Simulation summary

According to DFT-PBEsol, the (10-10) surface of Sc2In (space group P63/mmc) (13.0-Å-thick slab) has a WF of 3.78 eV.

At the DFT-r2SCAN level, V(Si)^{0} (site 2 of 5) in 15R-SiC (70-atom simulation cell) shows a mean radial shift ⟨Δr⟩ of the defect's first neighbours (negative if inward) of 0.172 Å and a max. displacement of host atoms of 0.173 Å.

According to DFT-PBE, Hf2ZrNbTi4Si8 (space group Pmm2) has an E_f of -0.47 eV per atom.

At the DFT-PBE level, the (110) surface of zinc-blende InSb (4.7-Å-thick slab) shows a surface energy γ of 0.29 J/m^2.

At the DFT-PBEsol level, RuIr (space group R-3m) (remark: doubtful: it includes the strain energy of another functional's geometry) shows an E_f of 0.01 eV per atom.

According to DFT-PBEsol, Ge(Te)^{0} in ordered GeS0.5Te0.5 (space group Cm) (biaxially strained by -2% in the (100) plane ({0001} in hexagonal notation), cell of 36 atoms, elemental reference states) has a formation enthalpy of 1.23 eV.

At the PBE+D3(BJ) level, a sheet of InGaS2 (space group R3m) (1 layer) shows a mean NN distance of 2.446 Å, a height difference Δz between the highest and lowest atoms of 4.942 Å and a lattice parameter along the a axis of 3.728 Å.

At the DFT-PBE level, a neutral C vacancy (next to 1 Nb and 5 Ta) in Ta2NbC3 (space group I4/mmm) (30-atom cell) shows a N(E) within ~0.4 eV of E_F of 0.373 states/eV per atom.